First-principles data

| compound | system | functional | remark | Eb = [n E_adatom/slab − E_cluster/slab − (n − 1) E_slab]/n [eV] |
|---|---|---|---|---|
| Mg_6/SiO₂(101) (α-cristobalite, 2.4 OSiMe3 nm⁻², 2.4 OH nm⁻²) | lowest-energy geometry found, no chemical reaction with the support | HSE06+D3(BJ)//r²SCAN+rVV10 | the same calculation in r2SCAN+rVV10 missed its lab check; an atom lies within the surface; may include a change of the surface itself; includes the cost of raising sunken adatoms to the surface; rests on an intact structure that is metastable against reacting with the surface | 0.13 |